Simulation summary

With r2SCAN+rVV10, we obtain for an α-In2Se3-type monolayer of AlInS3 (S-Al-S-In-S from the bottom) (coherent reversal at constant lattice from tetrahedral-bottom, octahedral-top, s = all-atom path length, polar form with tetrahedral site at bottom) (remark: not checked against measurements) an energy relative to the start at s = 0.34 Å of 12.4 meV per 5-atom cell, an energy relative to the start at s = 0.68 Å of 43.6 meV per 5-atom cell, an energy relative to the start at s = 1.13 Å of 98.4 meV per 5-atom cell, an energy relative to the start at s = 1.48 Å of 144.8 meV per 5-atom cell, an energy relative to the start at s = 1.85 Å of 190.7 meV per 5-atom cell and an energy relative to the start at s = 2.25 Å of 250.1 meV per 5-atom cell.